{"formula": "Tl2CrFeF6", "sg": "I4/mmm", "case": "neutral F interstitial, 30-atom cell", "xc": "r2SCAN", "total spin moment per cell [μB]": 23, "maximum spin magnetic moment on a single atom [μB]": 3.718}
{"formula": "cesium magnesium bromide (CsMgBr3)", "sg": "#194", "case": "neutral Mg vacancy defect, 30-atom cell", "xc": "AM05", "remark": "doubtful: the moment doesn't fit the electron count, so bands are partly filled on this k-mesh", "total spin moment per cell [μB]": 1.805, "maximum spin magnetic moment on a single atom [μB]": 0.161}
{"formula": "BaTiNiP2", "sg": "#119", "case": "Al on the Ni site, 1 in 5", "xc": "PBEsol", "remark": "doubtful", "total spin moment per cell [μB]": 0.331, "maximum spin magnetic moment on a single atom [μB]": 0.034}
{"formula": "HMnOCl", "sg": "Cmc21", "case": "neutral Mn vacancy, 32-atom cell", "xc": "r2SCAN", "total spin moment per cell [μB]": 5, "maximum spin magnetic moment on a single atom [μB]": 4.402}